Computed values

crystal, space group, case, method, result
RhNiPt2Al4, Imm2, -1.6% uniaxial strain along [010], HSEsol, electronic density of states near the Fermi level (within about 0.4 eV) 0.324 states/eV per atom
GaAlAu10Sr2, P-4m2, -3% uniaxial strain along [001], PBEsol, electronic density of states near the Fermi level (within about 0.4 eV) 0.341 states/eV per atom; uniaxial stress (tension positive) -5.086 GPa
BiAu2In, Pmmn, -, SOGGA, electronic density of states near the Fermi level (within about 0.4 eV) 0.389 states/eV per atom
Bi2RuO6, C2/m, -, mTASK, electronic density of states near the Fermi level (within about 0.4 eV) 0.238 states/eV per atom
AuSr8N4, R-3m, -, r2SCAN, electronic density of states near the Fermi level (within about 0.4 eV) 0.239 states/eV per atom
Sn8Au2Pd3Ni, Pm, -, PBEsol, electronic density of states near the Fermi level (within about 0.4 eV) 0.365 states/eV per atom
Ti7Cu4Co, Cmm2, -, r2SCAN, electronic density of states near the Fermi level (within about 0.4 eV) 1.192 states/eV per atom
SbSe, P-3m1, on the lattice of SbTe, r²SCAN+rVV10, electronic density of states near the Fermi level (within about 0.4 eV) 0.227 states/eV per atom